Computed values

## NaLi2BiBr6 (R-3), +2.25% biaxial strain in the (0001) plane
DFT-r2SCAN results
min. optical phonon freq. at Γ (imag. as negative): 38.12 cm^-1
ε∞ (isotropic average): 3.487
zero-frequency electronic refractive index (directional average): 1.867
double refraction (ne − no): -0.168

## tetragonal AgInCl4 (I-4), at 1.5 GPa
DFT-r2SCAN results
min. optical phonon freq. at Γ (imag. as negative): 31.33 cm^-1
ε∞ (isotropic average): 3.173
zero-frequency electronic refractive index (directional average): 1.781

## tetragonal GeS2 (I-42d)
DFT-r2SCAN results
min. optical phonon freq. at Γ (imag. as negative): 101.9 cm^-1

## monoclinic Y6C2NO3 (C2/m), at 6 GPa
SevenNet-0 (machine-learned potential) results
min. optical phonon freq. at Γ (imag. as negative): 119.8 cm^-1

## monoclinic CaCdAl8O14 (C2), +1.5% uniaxial strain along [010], other dimensions held
DFT-r2SCAN results
min. optical phonon freq. at Γ (imag. as negative): 103.4 cm^-1
ε∞ (isotropic average): 2.779
zero-frequency electronic refractive index (directional average): 1.667

## orthorhombic TaW5 (Cmmm), -3.6% uniaxial strain along [001]
SevenNet-l3i5 (machine-learned potential) results
min. optical phonon freq. at Γ (imag. as negative): 112.6 cm^-1

## rhombohedral Zr2Pt2GePb (R3m)
DFT-r2SCAN results
min. optical phonon freq. at Γ (imag. as negative): 74.98 cm^-1
ε∞ (isotropic average): 17.28
zero-frequency electronic refractive index (directional average): 4.157

## tetragonal Sc2CoAl8 (P4/mmm)
DFT-PBEsol results
min. optical phonon freq. at Γ (imag. as negative): 133.0 cm^-1
300 K lattice-scattering resistivity in the basal plane: 9.297 micro-ohm cm
ρc (phonon-limited, 300 K): 25.95 micro-ohm cm
electron-phonon coupling strength λ: 0.201
conduction-electron mean free path at 300 K: 14.41 nm

## cubic Zn2Si (Fm-3m), -1% biaxial strain in the (001) plane
DFT-PBEsol results
min. optical phonon freq. at Γ (imag. as negative): 135.1 cm^-1

## Mg4Se3O (P-43m), on the lattice of Mg4Te3O
DFT-r2SCAN results
min. optical phonon freq. at Γ (imag. as negative): 101.4 cm^-1

## rhombohedral Na2RuI6 (R-3)
rVV10 results
min. optical phonon freq. at Γ (imag. as negative): 32.22 cm^-1

## cubic LiRh2Ga (Fm-3m), on the lattice of LiRh2Al
DFT-PBEsol results
min. optical phonon freq. at Γ (imag. as negative): 161.3 cm^-1

## Ca4PBiO (I4mm)
DFT-PBEsol results
min. optical phonon freq. at Γ (imag. as negative): 79.59 cm^-1

## rhombohedral KCa2InBr6 (R3)
DFT-PBEsol results
min. optical phonon freq. at Γ (imag. as negative): 37.48 cm^-1
ε∞ (isotropic average): 3.481
zero-frequency electronic refractive index (directional average): 1.866
double refraction (ne − no): -0.033

## cubic BeCd3S4 (P-43m), +1% biaxial strain in the (001) plane
r²SCAN+D3(BJ)-ATM results
min. optical phonon freq. at Γ (imag. as negative): 55.53 cm^-1
ε∞ (isotropic average): 5.430
zero-frequency electronic refractive index (directional average): 2.330
double refraction (ne − no): -0.015

## VSn (R-3m), on the lattice of SiSn
DFT-PBEsol results
min. optical phonon freq. at Γ (imag. as negative): -115.6 cm^-1